Simulation summary

[r2SCAN+rVV10] CaMg5Cu2(100) surface [Immm], 10.2 Å film: work function φ = 3.59 eV
[HSEsol] SrPdSi3(100) surface [I4mm], 8.5 Å film: work function φ = 3.95 eV
[LDA] BaInGa2Ge(100) surface [C2], 9.7 Å film: work function φ = 3.78 eV
[r²SCAN] Co2Pt(110) surface [I4/mmm], 9.3 Å film: work function φ = 4.79 eV
[r²SCAN] CaMg2Y3(110) surface [P4/mmm], 7.9 Å film: work function φ = 3.27 eV
[HSE06] Hf2ZrC2N(11-20) surface [P-3m1], 8.1 Å film: work function φ = 3.24 eV
[r2SCAN+rVV10] MnPtCu2(100) surface [I4/mmm], 5.5 Å film: work function φ = 4.58 eV
[r²SCAN] Sc5Al3(100) surface [I4/mmm], 8.7 Å film: work function φ = 3.43 eV
[r²SCAN] CaPd2SiP [I4mm], (100) surface, 6.2 Å film: work function φ = 4.01 eV
[HSE06] Pd5AgSn3(10-10) surface [P63/mcm], 13.7 Å film: work function φ = 4.70 eV
[r²SCAN] La2PtPd, thin (11-20)-oriented layer, about 8 Å thick ({110} on the underlying cubic axes), with Gd for the outermost La: work function φ = 3.54 eV
[PBEsol] Hf3Zr2C2N3 [I4mm], (110) surface, 4.6 Å film (remark: doubtful: the k-mesh, or the interpolation on it, may be too coarse): work function φ = 2.65 eV
[HSE06] W2Ga2Al7, thin (010)-oriented layer, about 12 Å thick (on the ordered crystal's own axes), with Pb for the outermost Ga: work function φ = 3.89 eV
[r²SCAN] CoNi3Al3(010) surface [Imm2], 8.8 Å film: work function φ = 4.48 eV
[WC] InGeGaTe3(11-20) surface [P3m1], 8.4 Å film: work function φ = 4.42 eV
[LDA] L12 Pt3Sn(311) surface [Pm-3m], 4.8 Å film: work function φ = 5.24 eV
[HISS] Cr2Al(10-10) surface [P-3m1], 7.0 Å film: work function φ = 3.88 eV
[PBEsol] Au8Sb, thin (110)-oriented layer, about 13 Å thick, with Pd for the outermost Au: work function φ = 4.84 eV
[WC] CuSnSb(110) surface [F-43m], 11.4 Å film: work function φ = 4.36 eV
[PBEsol] PtCu2Al2(11-20) surface [P3m1], 8.1 Å film: work function φ = 4.76 eV
[PBEsol] Ca2LaAg2Ge2, thin (11-20)-oriented layer, about 11 Å thick (on the ordered crystal's own axes), with Cu for the outermost Ag: work function φ = 3.24 eV
[HSE12s] Sc5Co4Sn(110) surface [P4/mmm], 6.5 Å film (remark: doubtful): work function φ = 3.96 eV
[PBEsol] Ti2Nb3N5(010) surface [C2/m], 4.3 Å film: work function φ = 3.03 eV
[r2SCAN+D3(BJ)-ATM+SOC] Y6In2C(111) surface [Fm-3m], 11.2 Å film: work function φ = 3.64 eV
[HSE06] MgZrRhIn(110) surface [F-43m], 9.3 Å film: work function φ = 3.78 eV
[HSE06] CaRuAsF(100) surface [P4/nmm], 6.0 Å film: work function φ = 3.89 eV
[PBEsol] filled beta-Mn-type Mo3Pt2N(001) surface, 3.4 Å film: work function φ = 4.51 eV
[LDA] Ti5Te(100) surface [Cmmm], 8.1 Å film: work function φ = 3.86 eV
[HISS] Gd2Tl(11-20) surface [P63/mmc], 5.4 Å film: work function φ = 3.26 eV
[BEEF-vdW] Ta5W2 [R-3m], (0001) surface, 6.5 Å film: work function φ = 3.87 eV
[TASK] CsPo(11-20) surface [P63/mmc], 6.2 Å film (remark: doubtful): work function φ = 1.43 eV
[r²SCAN] HfFeRhAl(110) surface [F-43m], 8.6 Å film (remark: doubtful): work function φ = 4.33 eV